DFT results

1T-VSe2, bismuth on the selenium site (Bi_Se), 1 in 18
functional: r2SCAN+D3(BJ)
remark: doubtful: the cells may differ in a second way, such as a distortion that only some of them made, so their differences needn't come from the stated change
unit cell dimension c: 6.111 angstrom
volumetric strain based on volume per atom: 2.556 %

Ga2GeO in Fdd2
functional: DFT-r2SCAN
unit cell dimension c: 10.61 angstrom
ρ_calc: 5.558 g/cc
mean distance to the closest neighbouring atom: 2.161 angstrom
average bond length from Ge to its 4 closest atoms: 2.405 angstrom

2H delafossite AgAlO2, vanadium on the aluminum site, 1 in 8
functional: DFT-r2SCAN
remark: doubtful
unit cell dimension c: 12.27 angstrom

magnesium tin selenide (MgSn4Se5) in C2/m, iodine on the selenium site (I_Se) (site 2 of 3), 1 in 15
functional: DFT-r2SCAN
remark: doubtful: the cells may differ in a second way, such as a distortion that only some of them made, so their differences needn't come from the stated change
unit cell dimension c: 18.09 angstrom
⟨d_NN⟩ (dopant site, 6-fold coordination): 3.308 angstrom
volumetric strain based on volume per atom: 3.893 %

scandium carbide (Sc2C) in P-3m1, iron on the scandium site (Fe_Sc), 1 in 18
functional: DFT-r2SCAN
remark: doubtful
unit cell dimension c: 5.586 angstrom
⟨d_NN⟩ (dopant site, 3-fold coordination): 2.068 angstrom

Pb2SnSTe2 in P3m1, chlorine on the tellurium site (Cl_Te) (next to 6 Pb), 1 in 8
functional: DFT-r2SCAN
remark: doubtful: the cells may differ in a second way, such as a distortion that only some of them made, so their differences needn't come from the stated change
unit cell dimension c: 10.84 angstrom
volumetric strain based on volume per atom: -0.893 %

thallium manganese tin telluride (Tl2MnSnTe4) in I-42m, magnesium on the thallium site (Mg_Tl), 1 in 8
functional: DFT-r2SCAN
remark: not the ground state
unit cell dimension c: 7.193 angstrom
⟨d_NN⟩ (dopant site, 10-fold coordination): 3.509 angstrom
volumetric strain based on volume per atom: 0.047 %

K2SrSnBr6 in R3, Te substituting for Br (site 2 of 2), 16.7% Te
functional: DFT-r2SCAN
unit cell dimension c: 17.37 angstrom
⟨d_NN⟩ (dopant site, 4-fold coordination): 3.176 angstrom
volumetric strain based on volume per atom: -6.440 %

O1-NiO2 in P-3m1, platinum on the nickel site (Pt_Ni), 1 in 9
functional: r2SCAN+D3(BJ)
remark: doubtful
unit cell dimension c: 4.382 angstrom

lead oxide (Pb3O4) in P42/mbc, arsenic on the oxygen site (As_O) (site 2 of 2), 1 in 16
functional: DFT-r2SCAN
unit cell dimension c: 6.748 angstrom
⟨d_NN⟩ (dopant site, 3-fold coordination): 2.746 angstrom
volumetric strain based on volume per atom: 2.338 %

LaAg5F8 in I-4m2, Hg substituting for Ag (site 2 of 2), 20% Hg
functional: DFT-r2SCAN
unit cell dimension c: 8.569 angstrom
⟨d_NN⟩ (dopant site, 4-fold coordination): 2.547 angstrom
volumetric strain based on volume per atom: 0.147 %

H2MoO3Cl2 in Pmn21, W substituting for Mo, 1 in 4
functional: rev-vdW-DF2
remark: doubtful
unit cell dimension c: 6.903 angstrom

LaBiPbSnO6 in R3
functional: DFT-r2SCAN
remark: doubtful: two programs disagree under PBEsol
unit cell dimension c: 14.49 angstrom

NaH3PNO3 in P63
functional: DFT-r2SCAN
remark: doubtful
unit cell dimension c: 5.993 angstrom

BaCaPt2Ga2 in P-3m1, Mg substituting for Ca, 1 in 4
functional: DFT-r2SCAN
remark: doubtful
unit cell dimension c: 8.037 angstrom

1T-TiS2, lanthanum on the titanium site (La_Ti), 1 in 9
functional: r2SCAN+D3(BJ)
remark: doubtful
unit cell dimension c: 5.597 angstrom